Simulation summary

| Formula | Symmetry | System | Method | Remark | Result |
|---|---|---|---|---|---|
| rhombohedral K₄N₆O₁₂Ru | R-3 | - | DFT-HSE06 | - | calculated widest gap in the density of states around E_F 4.055 eV; calculated E_LUMO − E_HOMO 4.055 eV |
| trigonal Cl₆CrNaTl₂ | P-3m1 | (10-10) surface plane, 6.0 Å thick film | DFT-HSE06 | - | highest spin magnetic moment among all atomic sites 2.877 μ_B |
| tetragonal Au₂Ta₃ | I4/mmm | - | r²SCAN+SOC | - | average volume per atom 17.5 A^3/atom |
| monoclinic Li₂O₃Ta | C2/m | (010) surface plane, 13.2 Å thick film | DFT-HSE06 | - | valence band maximum below the vacuum level 4.01 eV |
| BaBi2F12 | P-1 | sheet, 1 layer | rVV10 | - | formation enthalpy -2.36 eV/atom |
| tetragonal CaGe₂Pt₄ | P4₂/mnm | (001) surface plane, 9.8 Å thick film | DFT-HSE06 | - | calculated energy band gap 0.00 eV |
| rhombohedral AlGaP₂ | R-3m | (11-20) surface plane, 9.6 Å thick film | DFT (LDA) | - | E_vac − E_CBM 4.51 eV |
| tetragonal CuSb₂Tb | P4/nmm | (100) surface plane, 8.6 Å thick film | DFT-PBEsol | - | surface energy γ 0.99 J m-2 |
| monoclinic S₄SbSc₆ | P2₁/m | Pb substitutional on Sb (PbSb), 1 of 4 replaced | DFT (LDA) | - | density of states within about 0.4 eV of the Fermi energy 0.633 states/eV per atom |
| trigonal CrMo₂N₄Ru | P-3m1 | (10-10) surface plane, 9.7 Å thick film | DFT-PBEsol | doubtful | density of states within about 0.2 eV of the Fermi energy 0.697 states/eV per atom; spin polarisation near the Fermi level 4.95 %; highest spin magnetic moment among all atomic sites 1.044 μ_B |
| hexagonal AsP₂Ta₃ | P-6m2 | (11-20) surface plane, 9.9 Å thick film | r²SCAN+SOC | - | calculated energy band gap 0.00 eV |
| In3As2Sb | Cmc21 | - | mTASK | - | calculated energy band gap 0.24 eV |
| trigonal AlGa₅In₂P₈ | P3m1 | neutral vacancy on the In sublattice (VIn) (site 1 of 2), 48-atom supercell | DD-r²SCANH | - | calculated E_LUMO − E_HOMO 0.000 eV; net magnetic moment of the simulation cell (spin only) 1 μ_B; highest spin magnetic moment among all atomic sites 0.110 μ_B |
| tetragonal Sb₂SnSr₂ | P4/mbm | (100) surface plane, 12.3 Å thick film | MS-B86bl | doubtful | work function φ 2.77 eV |
| cubic CdCu₃Fe₄O₁₂ | Im-3 | neutral vacancy on the Fe sublattice (VFe), relative to the pure elements, supercell of 40 atoms | DFT-r2SCAN | - | E_f 5.43 eV |
| InAlBP3 | Pmn21 | (110) surface, 10.5 Å film | DFT (LDA) | - | valence band maximum below the vacuum level 4.98 eV |